Formula  System  Theory  Remark  Common logarithm of the transition-state theory (TST) rate per bond per second with 1 molar pre-associated etchant at 80 °C
Si-N bond breaking by aqueous NH4⁺/HF2⁻ etchant in the Si nitride model cluster Si(NH2)(OH)2-N(SiH3)2  associative route in 1 M pre-associated etchant with 3 extra explicit solvent waters  LC-ωPBE-D3(BJ)/SMD//B3LYP-D4  this method missed its lab check; the change with temperature is unreliable; probably overstates the barrier, as another protonated group would leave first; ωB97M-V's Si-N barriers are far below those from measured etch rates  7.0